Computed values

Q: What does EAM (force field) give for Ag$_{4}$PtAu (#164) (3 + 3 superlattice)?
A: The volume is 16.3 Å³ per atom.

Task: estimate the DFT-PBEsol result for ordered CaPd$_{2}$Sn$_{0.5}$Ge$_{0.5}$Si (#99) (1 + 1 superlattice).
Answer: volume 18.6 Å³ per atom

Q: What does DFT (r2SCAN) give for ordered Mg$_{0.5}$Cd$_{0.5}$Te$_{0.5}$Se$_{0.5}$ (#8) (4 + 4 superlattice)?
A: The volume is 24.6 Å³ per atom.

Q: What does rVV10 give for ZrSnS2TeSe (Pm) (1 + 1 superlattice)?
A: The volume is 27.0 Å³ per atom.

Q: What does DFT (r2SCAN) give for FeB-type zirconium monogermanide?
A: The volume is 18.8 Å³ per atom.

Q: What does DFT-PBEsol give for Nb$_{2}$Co$_{2}$In (#127)?
A: The volume is 14.9 Å³ per atom.

Q: What does DFT-PBEsol give for BaZrAs$_{2}$ (#194)?
A: The volume is 25.7 Å³ per atom.

Q: What does SevenNet-0 (machine-learned potential) give for V$_{3}$Cr$_{3}$Sn$_{2}$ (#148) (2 + 2 superlattice)?
A: The volume is 14.3 Å³ per atom.